Simulation summary

We ran RPBE on r2SCAN+rVV10 geometries on a short-circuited Mo(110)/ZrO2(001)/Mo(110) capacitor with a polar Pca2_1 film (8 cation planes thick, bcc Mo strained to fit the film, abrupt single-domain model, polarization counted from cubic fluorite, with 1/2 O removed for each outermost cation at its top interface, polarized away from the top interface) (remark: not checked against measurements; includes any change in the interface's reconstruction) and found that its uncorrected oxygen removal energy at the stoichiometric interface with respect to O2 at 0 K is 3.65 eV per O removed.
When a shorted capacitor of polar (Pca21) Hf0.5Zr0.5O2 (001) between O-ended IrO2(100) electrodes (8 cation planes thick, ordered alloy, rutile IrO2 strained to fit the film, abrupt single-domain model, polarization counted from cubic fluorite, with 1/2 O removed for each outermost cation at its top interface, polarized away from the top interface) is calculated with LDA on r2SCAN+rVV10 geometries (remark: not checked against measurements; the reference film became distorted at an interface; includes any change in the interface's reconstruction), the uncorrected oxygen removal energy at the stoichiometric interface with respect to O2 at 0 K is 3.10 eV per O removed.